## LiYbCu2P2 (P-3m1), (01-11) face, terminated by Li over Cu
DFT (r2SCAN) results
electron work function: 3.0 eV